1. Zn2C (P4_2/mnm, No. 136): r²SCAN+D4 (remark: doubtful: it includes the strain energy of another functional's geometry) formation energy 0.5 eV/atom
2. ordered Hf0.8Zr0.2S2 (C2/m, No. 12), 2D form, 2L: LDA electron affinity 5.5 eV
3. CuYOS(11-20) slab (R3m, No. 160), film 11.4 angstroms in thickness: WC (remark: doubtful: it includes the strain energy of another functional's geometry) surface energy 1.0 J/m2
4. GeSi5(100) slab (I-4m2, No. 119), hydrogen-terminated film, 3.9 Å thick: r2SCAN ionization potential 5.2 eV
5. TiSb2 (I4/mcm), (101) surface, 8.7 Å film: PET-OMAD-S (machine-learned potential) surface energy 1.0 J/m2
6. TaWMo2S8 (Pmm2, No. 25), neutral tungsten-on-sulfur antisite (next to 1 Mo and 2 W), 24-site supercell, all Δμ = 0 relative to the elemental phases: LDA (remark: doubtful: it includes the strain energy of another functional's geometry) formation energy 5.1 eV
7. In3GaAlSb5 (R3m): r2SCAN volume 33 Å³/atom
8. ordered Cd0.5Zn0.5S(11-20) slab (R3m, No. 160), film 3.9 angstroms in thickness: HSE06@PBE calculated smallest direct gap 3.438 eV